{"compound": "Cl solute at the Σ9(221)[1-10] STGB in bcc Mo", "system": "area per solute atom of 0.89 nm²", "method": "RPBE", "remark": "only its sign in r2SCAN was checked against measurements", "Rice-Wang change in the work of separation per solute atom (negative if embrittling) (solute at its most stable site on either fracture surface) [eV]": -4.25}
{"compound": "Sc solute atom at the [1-10]-axis Σ11 symmetric tilt CSL boundary on the (113) plane of fcc Cu", "system": "area per solute atom of 0.85 nm²", "method": "DFT-PBEsol", "remark": "only its sign in r2SCAN was checked against measurements", "Rice-Wang change in the work of separation per solute atom (negative if embrittling) (solute at its most stable site on either fracture surface) [eV]": -0.24}
{"compound": "P at the coincidence interface of Ir(111) with Si-terminated 3C-SiC(111)", "system": "one solute atom per 0.77 nm², matched at 4:3 surface cells, rotated by 30°, SiC strained by 1.9% and 1.9%", "method": "DFT (r2SCAN)", "remark": "this method missed its lab check; an idealized interface, with no sites tried inside the SiC; the conductor would break within itself first", "Rice-Wang change in the work of separation per solute atom (negative if embrittling) (solute on the Ir fracture surface) [eV]": -2.13, "change in the work of separation per area (solute on the Ir fracture surface) [J/m²]": -0.44}
{"compound": "F interstitial at the Σ3 (111)[1-10] symmetric tilt grain boundary in CsCl-type NiAl", "system": "area per solute atom of 0.57 nm²", "method": "DFT (r2SCAN)", "remark": "not checked against measurements", "Rice-Wang change in the work of separation per solute atom (negative if embrittling) (solute at its most stable site on either fracture surface) [eV]": -3.26, "change in the work of separation per area (solute at its most stable site on either fracture surface) [J/m²]": -0.92, "free-surface segregation energy from an interstitial site in bulk NiAl (negative if bound) (solute at its most stable site on either fracture surface) [eV]": -4.69}